Within PBEsol ΔSCF on r2SCAN+rVV10 geometries, a C atom (in CH3; bonded to 3 H, and to Ir of the surface; one of 2 alike) of reacted GaMe3 (split into CH3Ga (on Ir) and 2 × CH3 (on Ir)) on clean (111) surface of iridium (surface concentration Γ = 0.98 nm⁻²) (remark: its lab check passed, but had no case like this; other products may be lower) is found to have a C 1s core-level binding energy (CLBE, Fermi-level reference, aligned to one measured peak) of 282.80 eV.

Within r2SCAN+rVV10, one Co atom on free-standing monolayer 1T-HfS2 with two S vacancies, one in each face and as close as they can be (at the transition state for passing through) (remark: the spin state depends on the k-mesh) is found to have a local magnetic moment on the Co atom from Hirshfeld partitioning of 1.27 μB and a total magnetization of 1 μB.

Within PW6B95-D3(BJ)//ωB97X-D3(BJ), the gas-phase reaction Ru(C2H5)Cp(CO) + SiH(OSiH3)3 → RuH(Si(OSiH3)3)(C2H5)Cp(CO) (second reactant: a molecular model of a hydride; surface modeled: silica) (remark: not checked against measurements) is found to have an enthalpy barrier at 298 K with respect to the free reactants on the singlet potential energy surface of 30.6 kJ mol⁻¹.

The reaction Si-O + NH3 → Si-NH2 + H-O of one molecule with one Si-O bond in borophosphosilicate glass with three B and two P to 14 Si (modelled as Si28B6P4O75) (at one 1.66 Å bond picked for a low transition state, with the attacked Si bonded to 4 O, and the leaving O to 1 P and 1 Si at an angle of 123° to the bond) was studied in rev-vdW-DF2 on r2SCAN+rVV10 geometries (remark: not checked against measurements; the glass is a bond-switching model; other bonds change too; includes a lasting rearrangement of the glass), where its energy of the molecular precursor state relative to the gas-phase molecule plus the empty glass equals -0.68 eV.

Within scalar-relativistic ωB97M-V, a single gas-phase pair of neutral Cd and Sn atoms (lowest-energy state found, with respect to the isolated atoms) (remark: not checked against measurements) is found to have an interaction energy at a separation of 1.4 Å of 49.43 eV, an interaction energy at a separation of 1.5 Å of 32.30 eV, an interaction energy at a separation of 1.6 Å of 21.18 eV, an interaction energy at a separation of 1.8 Å of 9.028 eV, an interaction energy at a separation of 2 Å of 3.587 eV and an interaction energy at a separation of 2.2 Å of 1.117 eV.

the electron-induced loss of a singly charged oxygen cation from gas-phase PO(OH)$_2$ leaving neutral P(OH)$_2$ and 2 free electrons was studied in r2SCAN-D4//ωB97X-D3(BJ) (remark: not checked against measurements), where its thermochemical threshold E$_{th}$(0 K) equals 19.28 eV.

An O atom (neighbours Ga at 1.95 Å (which has 3 O), Ga at 1.97 Å (5 O), Ga at 2.00 Å (4 O), Ga at 2.10 Å (5 O); 2.22 Å from the defect) at an O vacancy (charge 0; the missing O was bonded to 3 Ga; nearest metals Ga at 1.6 Å, Ga at 1.6 Å, Ga at 1.9 Å, Ga at 3.4 Å and Ga at 3.5 Å) in amorphous Ga$_2$O$_3$ (a-Ga$_2$O$_3$) (convolved with a 1 eV broadening function, energies calibrated on the observed peak of ZnO) was studied in r2SCAN with half a core hole (remark: not checked against measurements; a learned potential made the glass), where its oxygen K-edge photoabsorption cross section at peak 1 of 5 equals 0.54 Mb, its O K-edge XAS peak cross-section (peak 2 of 5) equals 1.07 Mb, its σ$_{peak}$ (O K-edge XAS, peak 3 of 5) equals 1.11 Mb, its absolute height of the 4th of 5 oxygen K-edge XAS peaks equals 0.73 Mb and its absolute height of the 5th of 5 oxygen K-edge XAS peaks equals 0.86 Mb.

Within PBEsol, antipolar orthorhombic Pbca HfO$_2$ with an indium cation fraction of 12.5% and a compensating oxygen-vacancy concentration of 3.12% of O sites (no applied stress, one SQS realization with cell contents Hf$_{28}$In$_4$O$_{62}$) (remark: not checked against measurements) is found to have a shortest lattice parameter of the pseudocubic cell of 5.033 angstrom, an intermediate pseudo-cubic cell parameter of 5.048 angstrom and a max(a$_{pc}$, b$_{pc}$, c$_{pc}$) of 5.230 angstrom.

C at the (11-24)[1-100] symmetric tilt grain boundary in hcp Ru (one solute atom per 0.65 nm²) was studied in r2SCAN (remark: this method missed its lab check), where its solute binding energy at the most stable site relative to an interstitial site in bulk Ru, negative if bound equals -1.43 eV.

An In atom (bonded to 6 O at 2.12 to 2.26 Å) in amorphous multicomponent oxide with In, Ga and Zn cations in a mole ratio of 5:1:6 (undefected host, quenched structure no. 2) was studied in r2SCAN with semicore states (remark: such values missed their lab check, which had only other elements; a learned potential made the glass), where its ¹¹⁵In quadrupole coupling C_Q (eQV_zz/h) equals -139 MHz.

Within LAK on r2SCAN geometries, an In atom (bonded to 6 O; 3.61 Å from the defect) at interstitial H (charge +1; as a hydroxyl; nearest metals In at 2.5 Å, In at 2.7 Å, In at 2.7 Å, In at 2.9 Å and Ga at 2.9 Å) in amorphous multicomponent oxide with In, Ga and Zn cations in a mole ratio of 3:2:1 (remark: such values missed their lab check, which had only other elements; a learned potential made the glass) is found to have a ¹¹⁵In quadrupole coupling C_Q (eQV_zz/h) of -46 MHz.

Within ωB97M-V//ωB97X-D3(BJ), the gas-phase ion-pair formation e⁻ + C2F6 → C2F5⁺ + F⁻ + e⁻ (parent molecule: hexafluoroethane) (remark: not checked against measurements) is found to have a thermochemical threshold E$_{th}$(0 K) of 11.18 eV.

the transition state of the gas-phase abstraction RhCl(PF3)2 + CH3 → Rh(PF3)2 + CH3Cl (doublet path) was studied in ωB97X-D3(BJ), where its modulus of the imaginary frequency ω‡ equals 640 cm-1, its r_Rh–C (extra reactant–reactant bond) equals 2.39 angstrom, its order of the additional rhodium-carbon bond between the two reacting species from Mayer analysis equals 0.36, its Σq_Hirshfeld (atoms of reactant 1) equals -0.12 e and its spin density summed over the first reactant's atoms equals 0.79.

Within scalar-relativistic LDA, a single gas-phase pair of neutral Al and As atoms (lowest-energy state found, with respect to the isolated atoms) (remark: not checked against measurements) is found to have an interaction energy at a separation of 1.1 Å of 43.65 eV, an interaction energy at a separation of 1.2 Å of 28.77 eV, an interaction energy at a separation of 1.3 Å of 18.59 eV, an interaction energy at a separation of 1.4 Å of 11.44 eV, an interaction energy at a separation of 1.5 Å of 6.430 eV and an interaction energy at a separation of 1.6 Å of 2.967 eV.

Within r2SCAN+rVV10, the etch step (*NH)(*O)SiF2 + HF(g) → (*O)SiF3···*NH2 (HF adding across the Si-N back bond; once the site has reacted with 1 HF) on a-Si$_2$N$_2$O slab carrying 1.7 NH$_2$, 3.4 OH and 3.4 NH per nm² of surface (Si center with initial d(Si–F) = 1.58, 1.60 Å, d(Si–O) = 1.62 Å and d(Si–N) = 1.68 Å, cell area 1.18 nm²) (remark: one patch of a glass that a learned potential made; one site of one small amorphous model; the surface is metastable, as it has a lower form) is found to have a ZPE correction to the activation energy from the adsorbed state of -0.05 eV, a ΔE$_{ZPE}$ of the transition state vs. separated reactants of 0.02 eV and a ZPE correction to E$_{ads}$ (before reaction) of 0.07 eV.

Within HSE06-D3//r2SCAN+rVV10, octafluorocyclobutane adsorbed on hydroxylated anatase TiO2(001), with 4.7 terminal OH per nm² (coverage 0.78 per nm², intact) (remark: not checked against measurements; the real surface's reconstruction is left out) is found to have an E$_{ads}$ (negative for stable adsorption) of -0.38 eV.

Within r2SCAN, LaI$_2$ (lanthanum diiodide) in I4/mmm (r2SCAN lattice parameters and atomic positions) (remark: without dispersion, so weakly bound layers or chains may lie too far apart) is found to have an average carrier speed at the Fermi level of 4.76 ×10⁵ m/s.

Within ωB97M-V/C-PCM//B3LYP-D4, the aqueous cleavage of the Si-Ge bond of SiH(GeH3)(SiH3)-GeH3 (a cluster model of SiGe) by water (3 further explicit waters, in pure water, associative path) (remark: this method missed its lab check) is found to have a ΔG(separated reactants → reactant complex) at 25 °C of 32.9 kJ mol⁻¹, a Gibbs free energy of the first intermediate (adduct) relative to the separated reactants at 25 °C of 128.2 kJ mol⁻¹, a ΔG(separated reactants → Int2) at 25 °C, with the bond cleaved and a new substituent on the central atom of 127.7 kJ mol⁻¹, a TS3 Gibbs energy vs. free reactants (2 H transfers, 25 °C) of 125.7 kJ mol⁻¹ and a G(product complex) − G(separated reactants) at 25 °C of -10.9 kJ mol⁻¹.

Within PBEsol (partly with r2SCAN force constants) + T-matrix and Boltzmann transport, an yttrium-on-germanium substitution in rutile germanium dioxide in P4$_2$/mnm (charge state -1, free-carrier scattering neglected, defect concentration 1 × 10²⁰ cm⁻³, directionally averaged) (remark: the same calculation in r2SCAN missed its lab check on dopants that give free carriers; the defect's scattering is probably a little low; rough, as an atom is too loosely held to be harmonic) is found to have a κ$_{lat}$ at 300 K with the defect modeled as a pure force-constant perturbation of 35.1 W m-1 K-1.

Within optB88-vdW//rev-vdW-DF2, an adlayer of AlF on Al-terminated γ-TiAl(110) (1.37 nm² cell) (remark: not checked against measurements; at best metastable in rev-vdW-DF2; lies above a mixture of thinner and denser layers in rev-vdW-DF2) is found to have an average adsorption energy per adsorbate at a coverage of 11.0 nm⁻² (negative if bound) of -1.85 eV.

the aqueous conversion of [Zn(C3H2O4)(OH)(H2O)3]⁻ (distorted trigonal bipyramidal, singlet, ligand bound by 1 carboxyl O) to [Zn(C3H2O4)(OH)(H2O)]⁻ (tetrahedral, singlet, ligand bound by 2 carboxyl O) (balanced by liquid water; ligand, in any protonation state: malonate) was studied in r2SCAN-D4/SMD//B3LYP-D4 with no outer waters (remark: not checked against measurements), where its Gibbs energy change under standard-state conditions at 25 °C equals -21.1 kJ mol⁻¹.

Within ωB97M-V//r2SCAN+rVV10, the reaction SiH4(g) → SiH3* + H* (dissociative adsorption) at two neighbouring atoms of a step's edge (bare Si and bare Si) on otherwise H-covered 4H-SiC(000-1) with bilayer steps (2.62 nm² cell) (remark: r2SCAN+rVV10 missed its lab check on barriers; a barrierless path may exist; a spin crossing wasn't calculated; its electronic state is in doubt) is found to have a reverse activation barrier E$_a$(rev) of 3.21 eV.

(CH3)2NNH2 on the (111) surface of rhodium precovered with 7.9 NH species per nm² (periodic surface cell of 1.01 square nanometres) was studied in RPBE//rev-vdW-DF2 (remark: the same calculation in rev-vdW-DF2 missed its lab check on clean surfaces), where its adsorption energy (negative values indicate binding) equals 0.04 eV.

Within r2SCAN, P on Hf's site in monoclinic HfO2 in P21/c (charge +1, C1 symmetry, local vibrational mode: the 3rd highest of 4, mainly a stretch of O-P) (remark: its lab check passed, but had no case like this) is found to have a harmonic isotopic shift on replacing ¹⁶O with ¹⁸O at a site 1.56 Å from the defect's P of -31.1 cm-1.

Within r2SCAN, the platinum interstitial in WSi$_2$ (tungsten disilicide) in I4/mmm (remark: not checked against measurements; may not be converged with the cell's size) is found to have a solution energy of Pt relative to bulk Pt of 4.22 eV.

the gas-phase dissociative ionization e⁻ + FeMe → Fe + CH3⁺ + 2 e⁻ was studied in ωB97M-V//ωB97X-D3(BJ) (remark: not checked against measurements), where its thermochemical threshold E$_{th}$(0 K) equals 11.63 eV.

a vacuum-separated ZrO$_2$ (101) slab containing 8 cation planes and constructed from the tetragonal structure (space group P42/nmc) (orientation given for a 3.6 × 3.6 × 5.2 Å bulk cell, top and bottom each with 4 × (O exchanged for 2 F) per 45 Å²) was studied in PBEsol on r2SCAN+rVV10 geometries (remark: not checked against measurements; it may have no barrier to the lower form; only metastable), where its surface energy γ (mean of both faces, relative to the crystal and free HF and H2O at 0 K) equals -0.86 J/m^2, its ΔE vs. bulk m-phase (P21/c) and free HF and H$_2$O at 0 K equals -74.5 meV per cation, its E$_{sub}$ per substitution of 2 F for one O on the pristine slab, using HF and producing H$_2$O (negative when energetically favoured) equals -1.458 eV and its absolute vacuum-level difference between the two surfaces equals 0.01 eV.

Within RPBE//rev-vdW-DF2, the surface reaction Al(CH$_3$O)I_ads → AlI_ads + CH$_3$O_ads on Al$_3$Ta(110), Al termination (remark: this method puts whole depositions too far uphill; the surface itself rearranges) is found to have a reaction energy at infinite separation of the adsorbed species of 0.68 eV.

Within rev-vdW-DF2, AlH(CH$_3$)$_2$Cl* → AlH(CH$_3$)$_2$* + Cl* on the Al-terminated θ-CuAl$_2$(001) surface (remark: this method missed its lab check; an adsorbate has partly split) is found to have an E$_{TS}$ − E$_{IS}$, with the adsorbed reactant as initial state of 0.23 eV.

A gold-on-indium substitution in cubic indium oxide (In position of site symmetry S$_6$, defect charge +2, defect density 1E20/cm³, electron-phonon scattering not included) was studied in HSE06 (partly with r2SCAN force constants) + T-matrix and Boltzmann transport (remark: the same calculation in r2SCAN missed its lab check on dopants that give free carriers), where its average defect scattering rate of 0.5 THz phonons from mass contrast alone equals 0.0077 ns⁻¹, its average defect scattering rate of 1 THz phonons from mass contrast alone equals 0.14 ns⁻¹, its average defect scattering rate of 1.5 THz phonons from mass contrast alone equals 0.91 ns⁻¹, its average defect scattering rate of 2 THz phonons from mass contrast alone equals 5.1 ns⁻¹, its average defect scattering rate of 3 THz phonons from mass contrast alone equals 37 ns⁻¹ and its average defect scattering rate of 4 THz phonons from mass contrast alone equals 27 ns⁻¹.

Within rev-vdW-DF2, solid Sn(tBu)Cl3 (molecular crystal, SG P21/m, 2 f.u./primitive cell) (remark: this method missed its lab check on differences between like compounds) is found to have a ΔZPVE (solid → vapor) of -1.6 kJ mol⁻¹.

One He atom in non-crystalline GeS$_2$ (transition state at a single cell's bottleneck: centre to nearest atom of the empty glass 2.38 Å, ring composition 9 Ge and 9 S, shortest guest–glass separation He···S 2.76 Å) was studied in r2SCAN+rVV10 (remark: a learned potential made the glass), where its maximum guest harmonic frequency in the frozen-host approximation equals 380 cm-1 and its 2nd highest harmonic frequency of the guest (host atoms fixed) equals 120 cm-1.